DFT results

a freestanding ZrO2 membrane with (100) faces and 6 cation layers, derived from the centrosymmetric Pbcn polymorph (Miller indices referred to a 5.0 × 5.6 × 5.2 Å cell, under -1.5% biaxial strain, clean surfaces) was studied in r2SCAN on r2SCAN+rVV10 geometries (remark: not checked against measurements; the Pbcn crystal isn't quite a minimum; the film left that phase as it relaxed, and what it became depends on the search), where its surface excess energy per unit area, averaged over both sides and referenced to the equally strained crystal equals 1.354 J/m^2, its E − E_bulk(monoclinic P21/c, unstrained) equals 532.5 meV per cation and its absolute vacuum-level difference between the two surfaces equals 0.01 eV.
Within r2SCAN on r2SCAN+rVV10 geometries, a free-standing (112) film of 7 cation layers cut from tetragonal (P42/nmc) HfO2 (indexed on a 3.6 × 3.6 × 5.2 Å cell, bare) (remark: not checked against measurements; the film left that phase as it relaxed, and what it became depends on the search) is found to have a slab energy in excess of the bulk crystal divided by the total area of both surfaces of 1.686 J/m^2, a relative energy ΔE referenced to monoclinic P21/c bulk of 694.1 meV per cation and an absolute vacuum-level difference between the two surfaces of 0.18 eV.
a vacuum-separated Hf0.5Zr0.5O2 (111) slab containing 2 cation planes and constructed from the non-centrosymmetric orthorhombic structure (space group Pca2_1) (polar c axis, alternating Hf and Zr planes, relaxed in-plane lattice parameters, as-cut areas used, clean surfaces labeled by the as-cut polarization) was studied in LDA on r2SCAN+rVV10 geometries (remark: not checked against measurements; the film left that phase as it relaxed, and what it became depends on the search), where its slab energy in excess of the bulk crystal divided by the total area of both surfaces equals 1.005 J/m^2, its relative energy ΔE referenced to monoclinic P21/c bulk equals 755.4 meV per cation and its vacuum level on the side the polarization points toward minus that on the opposite side equals -0.38 eV.